First-principles data

formula; system; functional; remark; segregation energy from its most stable site in bulk Mo (negative if bound) (most stable site) [eV]
nitrogen at a Σ13 (510)[001] symmetrical tilt grain boundary in body-centered cubic molybdenum; areal solute density 1.32 atoms/nm²; DFT-r2SCAN; this method missed its lab check; -1.93